RhCo3Ni2 [P3m1] | DFT (PBEsol) | polycrystalline transverse sound velocity: 3.339 km/s | Θ_D (elastic): 497.8 K
ScZr3Zn8 [P3m1], Ta_Zr (next to 12 Zn and 4 Zr), site fraction 1/9 | DFT (r2SCAN) | DOS near E_F (about ±0.4 eV): 0.845 states/eV per atom
BaSrTl4S4 [P2/m] | rVV10 | average volume per atom: 31 Å^3/atom
(001)-oriented marcasite-type RuN2 surface, slab thickness = 6.7 Å | DFT (r2SCAN) | electron work function: 3.9 eV
V4Cr [R-3m], (10-11) surface, 6.9 Å film | DFT-LDA | electron work function: 3.9 eV
NaInGe [F-43m], Cd substituting for Na, 1 in 8 | hybrid DFT (HSE06) | DOS near E_F (about ±0.4 eV): 0.118 states/eV per atom
IrPd2AgO6 [R3] | DFT (PBEsol) | elastic stiffness constant C33: 167.5 GPa | elastic stiffness constant C44: 11.39 GPa | Hill-averaged Poisson ratio: 0.441 | longitudinal sound velocity v_l (polycrystalline): 4.682 km/s | polycrystalline transverse sound velocity: 1.527 km/s | Θ_D (elastic): 228.5 K
Mo2Sn2Se7S [Pm] | r2SCAN+rVV10 | DOS near E_F (about ±0.4 eV): 0.422 states/eV per atom | enthalpy of mixing ΔH_mix from the Pmmn end members MoSnS4 and MoSnSe4: 1.721 meV per atom
(10-10)-oriented Pt3Te2 surface [R32], slab thickness = 7.8 Å | DFT (PBEsol) | surface energy σ: 0.8 J m-2
VNbO4 [C2/m] | DFT (r2SCAN) | largest atomic spin magnetic moment: 1.792 Bohr magnetons
(101)-oriented Y5NiAu4 surface [P4/mmm], slab thickness = 6.9 Å | r2SCAN+rVV10 | theoretical band-gap energy: 0.0 eV
K3Cu2O4 [Cmcm], neutral K vacancy (6-fold site), 36-atom cell | HISS | theoretical HOMO-LUMO energy gap ΔE_HL: 2.404 eV | total spin magnetic moment of the cell: 3 Bohr magnetons | largest atomic spin magnetic moment: 0.714 Bohr magnetons
In2Ga2PSb3 [P3m1] | DFT (r2SCAN) | lattice parameter a: 4.355 Å | lattice parameter c: 14.40 Å
IrNiCuAl [F-43m], (110) surface, 6.2 Å film | BEEF-vdW (remark: doubtful: it includes the strain energy of another functional's geometry) | surface energy σ: 1.9 J m-2
kesterite Cu2ZnSnSe4, Si_Cu (site 1 of 2), site fraction 1/8 | DFT (r2SCAN) | lattice parameter a: 5.742 Å | lattice parameter c: 11.52 Å | mean dopant–neighbour distance over the 4 closest atoms: 2.334 Å | relative change in volume per atom: 2.669 %
YMn2Pd9 [P4/mmm] | r2SCAN+rVV10 (remark: not the ground state) | DOS near E_F (about ±0.4 eV): 0.710 states/eV per atom | spin polarization near E_F: -12.73 % | largest atomic spin magnetic moment: 4.265 Bohr magnetons